Relaxed structures from a DFT study of these cases:
- an O vacancy with added H near the interface of amorphous HfO2 on amorphous Al2O3
- an O vacancy near the interface of amorphous HfO2 on amorphous Al2O3

They can include metastable forms and reference structures, such as a clean host or a free molecule. Learned potentials proposed many of the starting structures, and made any amorphous part.

A periodic cell (Al52HHf40O157, charge +3), relaxed in r2SCAN:
250
Lattice="11 0 0 0 11 0 0 0 23.3476" pbc="T T T"
Al 3.34 7.159 0.018
O 0.783 4.511 0.144
Hf 0.081 6.55 0.231
Hf 1.218 9.493 0.339
Hf 4.711 2.287 0.438
O 9.695 3.082 0.508
O 3.79 5.449 0.529
O 2.445 0.158 0.552
O 7.152 7.267 0.609
Hf 8.193 1.851 0.81
Hf 4.542 9.991 0.98
O 10.093 8.237 1.147
Hf 8.102 8.944 1.085
O 1.774 7.597 1.173
O 4.448 7.825 1.334
O 7.498 4.97 1.548
O 8.616 10.992 1.487
O 1.008 1.924 1.677
Hf 5.383 5.815 1.84
O 6.345 9.823 1.804
O 4.432 1.155 2.021
O 5.089 3.758 1.964
O 10.223 5.654 2.012
Hf 0.105 3.754 2.131
O 0.925 9.83 2.371
O 7.096 1.782 2.65
O 3.481 9.933 2.676
Hf 2.353 0.699 2.754
O 1.683 4.391 3.022
Hf 2.933 7.993 3.057
Hf 10.699 8.294 3.139
O 8.477 9.028 3.168
Hf 8.467 5.253 3.261
O 3.948 6.275 3.337
Hf 7.418 10.894 3.352
O 9.562 3.473 3.507
O 6.642 6.45 3.497
Hf 5.282 2.617 3.654
O 1.228 7.131 3.694
O 3.478 1.812 4.142
O 9.414 6.936 4.191
O 1.251 0.849 4.448
O 7.127 4.023 4.375
O 8.963 0.567 4.514
O 4.5 4.207 4.617
Hf 2.584 5.178 4.581
Hf 7.469 7.938 4.711
O 6.383 9.763 4.746
Hf 8.401 2.534 5.046
O 3.207 8.508 4.969
O 10.79 9.138 4.964
O 6.442 1.604 5.178
Hf 10.757 0.09 5.477
O 1.886 3.523 5.561
Hf 5.7 5.541 5.626
O 5.751 7.579 5.842
O 7.724 6.126 5.865
O 1.266 6.046 6.036
Hf 4.641 9.281 6.003
O 4.173 0.263 6.08
Hf 2.61 1.635 6.077
O 9.985 5.073 6.116
Hf 10.464 7.191 6.1
O 10.291 2.096 6.199
O 8.603 8.607 6.21
O 3.786 5.883 6.428
O 1.406 0.037 6.843
O 8.083 3.158 6.931
O 4.319 2.821 7.013
Hf 0.589 4.12 6.982
Hf 5.656 1.255 7.151
O 0.882 8.217 7.316
O 9.887 10.619 7.436
O 7.709 0.805 7.524
O 6.233 4.994 7.526
Hf 8.385 5.092 7.529
Hf 2.515 6.952 7.604
Hf 7.905 9.821 7.565
O 5.85 10.1 7.71
O 1.589 2.441 7.824
O 3.688 8.679 7.832
O 9.582 6.903 7.888
Hf 9.403 1.796 8.079
O 10.043 3.813 8.43
O 1.486 5.327 8.377
Hf 0.638 9.942 8.363
Hf 4.855 4.022 8.649
O 3.829 0.797 8.653
O 5.98 2.334 8.929
O 4.088 5.947 9.299
O 0.02 0.844 9.371
O 8.277 9.165 9.362
Hf 4.239 9.958 9.351
Hf 2.186 1.688 9.621
O 8.341 5.481 9.574
O 3.136 3.549 9.689
O 2.123 10.331 9.761
O 2.1 7.329 9.925
Hf 9.414 7.317 9.876
O 10.95 8.717 9.94
O 8.865 2.158 10.014
H 5.793 8.409 9.976
Hf 2.083 5.255 10.276
O 5.838 10.839 10.434
O 0.758 3.757 10.543
Hf 9.572 4.039 10.526
O 5.591 3.961 10.787
Hf 5.623 1.849 10.87
Hf 4.521 7.065 10.904
O 10.555 6.035 10.993
O 3.717 8.89 11.133
Hf 7.328 9.671 11.138
O 3.732 1.493 11.224
Hf 10.223 0.877 11.296
Hf 1.519 8.914 11.354
O 8.387 7.893 11.521
O 1.293 1.456 11.595
O 8.259 0.287 11.777
O 8.247 4.416 12.046
Al 6.52 4.727 12.037
O 3.204 5.978 11.987
O 6.167 6.496 11.968
O 10.173 2.715 12.14
O 10.977 10.124 12.094
Al 0.884 3.187 12.236
Al 2.759 1.219 12.722
O 6.482 2.072 12.691
Al 10.75 6.277 12.765
O 1.119 7.46 12.825
Al 7.491 7.322 12.983
O 6.807 9.092 13.002
O 0.682 4.794 13.087
O 2.143 10.438 13.165
O 2.269 2.922 13.35
Al 8.132 1.351 13.357
O 9.075 6.323 13.547
O 4.249 0.644 13.649
Al 2.718 6.63 13.625
O 9.826 0.733 13.68
O 6.576 4.609 13.831
Al 0.343 10.668 13.868
Al 8.368 4.545 13.969
O 3.554 8.201 13.958
Al 5.626 1.55 14.195
Al 3.576 10.015 14.249
O 8.637 2.818 14.313
O 7.024 0.479 14.529
O 4.365 5.875 14.454
Al 1.551 4.091 14.675
O 6.753 7.285 14.728
Al 6.832 9.719 14.677
O 0.886 1.203 14.854
Al 10.237 2.117 14.914
Al 4.9 7.542 15.003
Al 5.383 4.619 15.111
O 1.961 5.847 15.077
O 10.836 9.631 15.202
O 10.854 3.816 15.332
O 5.174 9.492 15.293
O 5.224 2.822 15.366
O 8.236 9.165 15.595
O 8.43 5.2 15.783
O 3.044 10.777 15.77
Al 8.217 7.294 15.879
Al 2.201 1.335 16.026
O 2.417 3.192 15.985
O 9.997 7.069 16.191
O 9.669 1.203 16.319
Al 9.334 10.404 16.336
Al 10.256 5.19 16.415
Al 0.069 8.45 16.497
O 4.314 7.341 16.67
Al 2.306 6.272 16.81
O 5.853 4.891 16.863
Al 4.357 10.291 16.978
Al 5.511 2.417 17.134
O 1.638 7.924 17.152
O 5.265 0.748 17.252
O 7.256 2.844 17.342
Al 7.631 4.645 17.298
O 0.736 5.515 17.351
O 7.38 7.169 17.478
Al 8.517 1.641 17.55
O 10.348 9.682 17.626
O 8.008 10.966 17.58
O 2.494 1.545 17.74
Al 2.557 3.394 17.775
Al 5.633 7.628 17.802
O 9.595 4.384 17.93
O 3.204 5.182 17.893
O 5.558 9.35 18.017
O 2.99 10.069 18.203
O 4.416 3.168 18.401
Al 4.912 4.987 18.443
Al 2.134 8.656 18.69
Al 6.92 10.227 18.71
O 1.177 3.562 18.932
Al 0.16 5.087 19.046
O 7.659 5.12 19.044
O 9.146 2.044 19.119
Al 2.699 0.512 19.249
O 5.352 6.585 19.164
Al 10.704 10.379 19.223
Al 8.052 6.984 19.258
O 0.869 0.643 19.529
O 9.78 6.832 19.487
O 7.714 8.852 19.51
Al 8.848 3.815 19.584
O 0.695 8.994 19.669
O 3.095 7.928 19.938
O 1.159 6.268 19.962
O 6.731 0.431 20.075
Al 0.994 2.317 20.19
O 5.402 4.439 20.243
O 2.759 2.015 20.264
Al 4.012 3.214 20.374
O 9.474 10.789 20.392
Al 8.288 1.278 20.534
O 10.297 4.217 20.535
Al 0.036 7.561 20.457
O 3.791 10.664 20.535
Al 2.729 6.32 20.779
O 7.867 3.045 20.864
Al 5.751 6.096 20.979
O 7.307 6.971 20.993
O 3.034 4.543 21.113
Al 4.008 8.894 21.144
Al 5.316 0.317 21.248
Al 7.286 8.714 21.221
O 5.096 2.244 21.404
O 5.696 9.386 21.507
Al 6.412 3.489 21.648
O 4.357 6.977 21.715
O 0.5 2.411 21.906
Al 9.574 10.64 22.14
O 0.1 8.093 22.164
O 8.498 1.018 22.316
Al 10.401 3.87 22.349
O 6.406 5.103 22.402
O 1.973 6.349 22.425
O 8.424 9.315 22.439
O 9.474 5.545 22.709
O 3.146 8.97 22.781
Al 2.539 4.564 22.894
O 0.112 10.96 22.895
O 5.183 0.395 23.029
O 2.848 2.798 23.222
Al 1.368 1.544 23.279
O 6.638 2.727 23.304
Al 7.8 5.747 23.294

A periodic cell (Al52HHf40O157, charge +3), relaxed in r2SCAN:
250
Lattice="11 0 0 0 11 0 0 0 23.3476" pbc="T T T"
O 0.748 4.5 0.137
Hf 0.057 6.534 0.205
Hf 1.183 9.459 0.318
Hf 4.679 2.294 0.424
O 9.668 3.081 0.508
O 3.752 5.435 0.525
O 2.416 0.135 0.56
O 7.118 7.253 0.642
Hf 8.168 1.85 0.82
Hf 4.51 9.98 0.948
O 10.08 8.224 1.141
Hf 8.086 8.926 1.073
O 1.751 7.567 1.158
O 4.413 7.809 1.317
O 8.585 10.981 1.507
O 7.488 4.966 1.563
O 0.957 1.897 1.668
Hf 5.363 5.805 1.802
O 6.317 9.809 1.766
O 4.413 1.158 2.015
O 5.068 3.751 1.951
O 10.21 5.663 2.034
Hf 0.067 3.739 2.101
O 0.94 9.754 2.381
Hf 2.298 0.65 2.725
O 7.096 1.777 2.702
O 3.495 9.917 2.685
O 1.685 4.358 2.946
Hf 2.899 7.981 3.014
Hf 10.696 8.188 3.123
O 8.428 8.988 3.161
Hf 8.441 5.247 3.283
O 3.94 6.284 3.346
Hf 7.369 10.852 3.311
O 9.529 3.459 3.506
O 6.602 6.431 3.498
Hf 5.208 2.596 3.625
O 1.228 7.039 3.662
O 3.382 1.786 4.099
O 9.392 6.93 4.21
O 1.146 0.78 4.407
O 7.068 3.999 4.356
O 8.88 0.501 4.548
Hf 2.514 5.167 4.499
O 4.442 4.199 4.558
Hf 7.427 7.927 4.719
O 6.301 9.737 4.7
Hf 8.345 2.492 4.988
O 3.117 8.447 4.966
O 10.771 9.064 4.962
O 6.363 1.599 5.202
Hf 10.685 0.014 5.47
O 1.762 3.521 5.483
Hf 5.708 5.538 5.491
O 7.693 6.091 5.814
O 5.653 7.546 5.808
Hf 4.571 9.267 5.908
Hf 2.485 1.608 5.987
O 1.278 6.08 6.039
O 4.071 0.231 6.087
O 9.973 5.093 6.14
Hf 10.431 7.187 6.121
O 10.24 2.026 6.175
O 8.526 8.641 6.217
O 3.757 5.606 6.576
O 1.327 0.007 6.83
O 4.146 2.726 6.769
O 8.071 3.131 6.884
Hf 0.56 4.141 6.963
Hf 5.564 1.27 7.095
O 6.185 4.941 7.438
O 0.823 8.212 7.376
Hf 8.328 5.08 7.487
O 9.82 10.589 7.519
O 7.604 0.812 7.639
Hf 2.48 6.959 7.612
Hf 7.843 9.82 7.603
O 5.765 10.101 7.687
O 1.573 2.486 7.794
O 3.636 8.684 7.775
O 9.489 6.922 7.895
Hf 9.348 1.799 8.037
Hf 4.456 4.178 8.116
O 9.998 3.8 8.412
O 1.411 5.353 8.386
Hf 0.652 9.961 8.385
O 3.713 0.807 8.689
O 5.72 2.57 8.791
O 3.946 6.014 9.156
Hf 4.235 9.992 9.221
O 0.092 0.837 9.387
O 7.927 8.984 9.374
Hf 2.133 1.883 9.633
O 8.289 5.457 9.588
O 3.143 3.675 9.675
Hf 9.286 7.296 9.881
O 10.725 8.822 9.926
O 2.221 10.065 9.914
O 8.864 2.13 10.008
O 1.944 7.392 9.97
Hf 1.922 5.381 10.301
O 5.794 10.951 10.408
O 0.765 3.689 10.504
Hf 9.566 4.003 10.518
Hf 5.49 2.013 10.688
O 4.969 8.426 10.757
Hf 4.882 6.209 10.915
O 5.517 4.22 10.955
O 10.584 6.04 10.953
O 3.675 1.618 11.204
Hf 7.262 9.73 11.217
Hf 10.232 0.855 11.289
Hf 1.244 8.84 11.315
O 1.281 1.421 11.602
O 8.446 8.005 11.606
H 4.795 8.682 11.682
O 8.241 0.317 11.801
O 3.258 5.928 11.945
O 10.189 2.677 12.122
O 8.378 4.353 12.124
O 6.45 6.31 12.124
Al 0.896 3.153 12.233
O 10.897 10.107 12.159
Al 6.66 4.426 12.289
O 6.436 2.327 12.574
Al 2.755 1.21 12.712
Al 10.784 6.242 12.759
O 1.158 7.415 12.82
O 0.749 4.784 13.001
Al 7.602 7.311 13.049
O 6.74 9.107 13.029
O 2.151 10.452 13.185
Al 8.188 1.414 13.348
O 2.274 2.9 13.354
O 4.301 0.647 13.543
O 9.169 6.307 13.568
Al 2.818 6.638 13.603
O 9.844 0.75 13.703
O 3.671 8.243 13.808
Al 0.356 10.691 13.909
O 6.711 4.566 14.035
Al 5.608 1.663 14.093
Al 8.504 4.571 14.113
Al 3.618 10.058 14.248
O 6.985 0.571 14.407
O 8.676 2.818 14.351
O 4.454 5.902 14.382
Al 1.573 4.115 14.665
Al 6.832 9.814 14.678
O 6.837 7.307 14.756
O 0.897 1.221 14.886
Al 10.267 2.132 14.951
O 2.026 5.864 15.036
Al 4.977 7.573 14.964
Al 5.404 4.65 15.176
O 10.859 9.652 15.231
O 10.848 3.884 15.269
O 5.19 9.522 15.283
O 5.187 2.83 15.37
O 8.235 9.255 15.592
O 3.115 10.863 15.743
O 8.492 5.235 15.852
Al 2.22 1.377 16.045
O 2.411 3.225 15.984
Al 8.232 7.382 15.955
O 10.001 7.126 16.229
O 9.696 1.236 16.359
Al 9.356 10.441 16.382
Al 10.284 5.23 16.461
Al 0.095 8.478 16.529
O 4.332 7.343 16.608
Al 2.338 6.287 16.8
O 5.879 4.924 16.893
Al 4.353 10.339 17.008
Al 5.529 2.405 17.145
O 1.669 7.942 17.143
O 5.354 0.731 17.328
O 7.27 2.868 17.323
Al 7.663 4.67 17.343
O 0.786 5.517 17.326
O 7.362 7.219 17.502
Al 8.528 1.673 17.579
O 8.031 10.993 17.609
O 2.538 1.573 17.742
O 10.366 9.703 17.651
Al 2.579 3.414 17.779
Al 5.603 7.635 17.801
O 3.241 5.195 17.888
O 9.652 4.402 17.96
O 5.52 9.351 18.014
O 2.962 10.098 18.179
O 4.446 3.176 18.409
Al 4.944 4.988 18.473
Al 2.138 8.68 18.689
Al 6.861 10.285 18.692
O 1.216 3.553 18.943
Al 0.207 5.04 19.012
O 7.645 5.146 19.07
Al 2.703 0.525 19.247
O 9.118 2.09 19.152
O 5.338 6.602 19.175
Al 10.713 10.398 19.25
Al 8.005 7.011 19.286
O 0.874 0.661 19.531
O 9.72 6.943 19.517
O 7.626 8.893 19.522
Al 8.852 3.876 19.61
O 0.712 9.017 19.689
O 1.133 6.281 19.932
O 3.09 7.927 19.928
O 6.712 0.46 20.1
Al 1.024 2.321 20.198
O 2.776 1.998 20.296
O 5.388 4.449 20.273
Al 4.005 3.218 20.383
Al 0.021 7.579 20.443
O 9.466 10.815 20.4
O 10.318 4.254 20.543
O 3.8 10.649 20.526
Al 8.275 1.309 20.553
Al 2.702 6.314 20.757
O 7.898 3.092 20.93
Al 5.727 6.108 20.992
O 7.272 6.993 21.031
O 3.004 4.537 21.108
Al 3.99 8.901 21.138
Al 7.247 8.74 21.228
Al 5.292 0.327 21.257
O 5.092 2.264 21.432
O 5.664 9.391 21.587
Al 6.404 3.509 21.665
O 4.324 6.975 21.72
O 0.471 2.4 21.902
Al 9.553 10.644 22.139
O 0.099 8.099 22.167
O 8.471 1.012 22.337
Al 10.373 3.859 22.33
O 6.362 5.116 22.444
O 1.937 6.333 22.406
O 8.413 9.312 22.441
O 9.443 5.541 22.717
O 3.103 8.962 22.772
Al 2.504 4.551 22.879
O 0.086 10.955 22.909
O 5.149 0.411 23.037
O 2.807 2.785 23.225
Al 1.334 1.525 23.27
O 6.623 2.732 23.329
Al 7.777 5.747 23.303
Al 3.307 7.142 23.344

A periodic cell (Al52HHf40O157, charge +1), relaxed in r2SCAN:
250
Lattice="11 0 0 0 11 0 0 0 23.3476" pbc="T T T"
Al 3.303 7.146 0.025
O 0.756 4.504 0.15
Hf 0.058 6.539 0.227
Hf 1.178 9.476 0.33
Hf 4.692 2.301 0.434
O 2.417 0.148 0.523
O 9.67 3.101 0.522
O 3.741 5.444 0.544
O 7.101 7.271 0.617
Hf 8.168 1.859 0.817
Hf 4.502 9.982 0.94
Hf 8.083 8.941 1.098
O 1.72 7.587 1.222
O 10.054 8.206 1.157
O 4.422 7.794 1.328
O 8.552 10.979 1.459
O 0.958 1.918 1.639
O 7.519 4.998 1.559
Hf 5.421 5.807 1.754
O 6.285 9.791 1.798
O 5.077 3.761 1.927
O 4.396 1.149 2.004
O 10.257 5.681 2.047
Hf 0.078 3.749 2.133
O 0.88 9.823 2.356
O 7.052 1.78 2.622
O 3.445 9.901 2.636
Hf 2.263 0.65 2.707
O 1.687 4.351 2.995
Hf 2.995 7.948 3.069
Hf 10.785 8.155 3.108
O 8.419 9.037 3.16
Hf 8.442 5.272 3.326
Hf 7.297 10.88 3.321
O 4.054 6.27 3.421
O 6.631 6.517 3.407
O 9.514 3.479 3.509
Hf 5.182 2.587 3.617
O 1.322 7.015 3.735
O 3.361 1.737 4.084
O 6.997 3.984 4.245
O 9.463 6.954 4.175
O 1.077 0.869 4.333
O 8.866 0.536 4.427
O 4.37 4.15 4.559
Hf 2.489 5.176 4.586
Hf 7.488 7.969 4.698
O 6.383 9.78 4.803
O 10.778 9.059 4.916
Hf 8.313 2.48 4.955
O 3.192 8.488 4.963
O 6.335 1.562 5.093
Hf 5.666 5.604 5.263
Hf 10.629 0.036 5.393
O 1.708 3.536 5.556
O 7.761 5.997 5.561
O 5.758 7.574 5.782
Hf 2.429 1.565 5.949
Hf 4.606 9.238 6.049
O 3.983 0.166 6.132
Hf 10.459 7.186 6.128
O 10.138 2.004 6.169
O 10.047 5.085 6.186
O 1.259 6.091 6.166
O 8.56 8.501 6.278
O 3.794 5.782 6.399
O 4.058 2.658 6.66
O 1.257 10.988 6.704
O 8.066 3.209 6.792
Hf 5.512 1.234 7.092
Hf 0.652 4.127 7.142
O 6.161 5.035 7.179
Hf 8.277 5.099 7.322
O 9.765 10.6 7.309
O 7.581 0.827 7.433
O 0.8 8.248 7.39
Hf 7.834 9.842 7.531
Hf 2.44 7.015 7.683
O 5.807 10.07 7.691
Hf 4.42 4.239 7.839
O 1.561 2.348 7.874
O 9.539 6.819 7.931
O 3.672 8.649 7.859
Hf 9.229 1.836 8.061
O 2.155 5.006 8.239
Hf 0.527 10.075 8.324
O 5.867 2.736 8.423
O 10.022 3.813 8.519
O 4.13 0.937 8.844
O 4.467 5.939 9.283
O 10.56 0.75 9.375
O 7.889 5.597 9.419
O 8.261 9.268 9.357
Hf 4.184 9.956 9.441
O 2.071 10.61 9.486
O 3.738 3.419 9.599
Hf 2.311 1.852 9.711
O 8.168 2.444 9.755
O 1.993 7.113 9.773
Hf 9.432 7.398 9.825
O 10.906 8.76 9.931
H 5.769 8.349 10.083
Hf 5.432 2.162 10.314
Hf 2.738 5.257 10.342
Hf 6.169 6.197 10.319
O 5.826 10.944 10.447
O 1.45 3.693 10.543
Hf 9.157 3.978 10.491
O 5.871 4.167 10.804
O 10.247 5.953 10.945
O 3.442 9.155 11.089
Hf 7.228 9.73 11.097
O 7.943 7.645 11.225
O 3.736 1.631 11.296
Hf 1.538 8.68 11.297
Hf 10.347 0.615 11.364
O 1.293 1.347 11.572
O 10.208 2.688 11.614
O 8.303 0.325 11.737
Al 0.886 3.183 12.121
O 3.167 5.703 12.149
O 8.231 4.384 12.207
O 0.072 9.956 12.212
O 6.203 6.166 12.284
Al 6.484 4.245 12.446
O 6.399 2.343 12.617
Al 2.788 1.193 12.739
Al 10.706 6.165 12.678
O 1.099 7.314 12.719
Al 7.459 7.239 13.011
O 7.003 9.066 13.004
O 0.449 4.636 13.107
Al 8.196 1.427 13.253
O 2.132 2.826 13.397
O 2.151 10.55 13.377
O 9.072 6.381 13.54
O 4.325 0.618 13.605
O 9.989 0.842 13.566
Al 2.86 6.548 13.649
O 3.55 8.191 14.02
Al 0.424 10.672 13.974
Al 5.639 1.618 14.094
Al 8.458 4.59 14.102
O 8.777 2.836 14.226
O 6.669 4.477 14.179
Al 3.635 10.038 14.291
O 7.06 0.539 14.374
O 4.413 5.84 14.561
Al 6.876 9.769 14.638
Al 1.497 4.062 14.671
O 6.778 7.288 14.775
Al 10.288 2.121 14.976
O 1.948 5.816 15.046
Al 4.931 7.54 15.033
O 0.851 1.158 15.088
O 10.79 9.635 15.241
Al 5.349 4.57 15.285
O 5.239 9.504 15.272
O 5.196 2.722 15.468
O 10.861 3.803 15.451
O 8.207 9.219 15.656
O 3.201 10.883 15.816
O 8.498 5.21 15.863
Al 8.213 7.349 15.931
O 2.443 3.221 15.996
Al 2.26 1.372 16.083
O 9.985 7.103 16.246
O 9.561 1.201 16.288
Al 9.32 10.407 16.413
Al 10.291 5.215 16.493
Al 0.074 8.46 16.527
O 4.295 7.343 16.691
Al 2.335 6.275 16.791
O 5.87 4.905 16.967
O 1.652 7.939 17.147
Al 4.368 10.321 17.066
Al 5.536 2.347 17.234
O 7.269 2.866 17.389
Al 7.655 4.691 17.374
O 0.783 5.536 17.378
O 5.419 0.668 17.543
O 7.361 7.169 17.509
Al 8.519 1.657 17.6
O 10.371 9.694 17.665
O 8.047 10.975 17.684
O 2.578 1.579 17.784
Al 2.575 3.417 17.787
Al 5.608 7.599 17.828
O 3.234 5.183 17.911
O 9.645 4.426 18.006
O 5.5 9.303 18.041
O 2.957 10.091 18.22
O 4.444 3.164 18.467
Al 4.93 4.976 18.52
Al 2.13 8.665 18.692
Al 6.79 10.32 18.693
O 1.212 3.546 18.96
Al 0.208 5.036 19.039
O 7.639 5.151 19.113
O 9.152 2.082 19.16
O 5.337 6.592 19.218
Al 2.7 0.521 19.278
Al 7.99 7.022 19.306
Al 10.707 10.386 19.259
O 0.864 0.657 19.534
O 7.565 8.894 19.529
Al 8.849 3.875 19.622
O 9.699 6.987 19.559
O 0.717 9.016 19.708
O 3.078 7.919 19.947
O 1.11 6.277 19.981
O 6.713 0.452 20.146
Al 1.005 2.312 20.206
O 2.753 1.985 20.345
O 5.37 4.45 20.317
Al 3.98 3.21 20.412
O 9.464 10.796 20.411
Al 0.012 7.593 20.474
Al 8.281 1.3 20.553
O 10.308 4.25 20.566
O 3.8 10.646 20.556
Al 2.69 6.319 20.784
O 7.868 3.08 20.903
Al 5.724 6.114 21.019
O 2.984 4.543 21.126
O 7.272 6.996 21.065
Al 7.236 8.748 21.242
Al 3.983 8.893 21.155
Al 5.293 0.328 21.284
O 5.077 2.259 21.445
O 5.649 9.381 21.626
Al 6.395 3.511 21.667
O 4.316 6.974 21.742
O 0.466 2.406 21.909
O 0.104 8.118 22.193
Al 9.544 10.645 22.154
O 8.495 1.036 22.327
Al 10.38 3.864 22.354
O 1.936 6.351 22.439
O 6.357 5.119 22.471
O 8.404 9.318 22.45
O 9.455 5.555 22.72
O 3.098 8.951 22.794
Al 2.505 4.556 22.902
O 0.084 10.96 22.903
O 5.184 0.415 23.057
O 2.819 2.795 23.227
Al 1.344 1.537 23.258
O 6.63 2.739 23.311
Al 7.79 5.774 23.294
